adsorbed Si atom on NiAl(100) with Al termination, most favorable site, 1.5 Si atoms nm⁻² | rev-vdW-DF2 | maximum host-atom displacement: 0.15 Å | host-lattice strain energy: 0.08 eV
atomic P on the Cu(100) surface, 1.7 P atoms/nm², most stable site | rev-vdW-DF2 | maximum host-atom displacement: 0.11 Å | host-lattice strain energy: 0.09 eV